First-principles data

## tetragonal AuLaBa2(110) (space group P4mm, #99), slab thickness = 5.5 Å
WC results
mean density of states in a window of roughly ±0.2 eV centred on EF: 1.296 states/eV per atom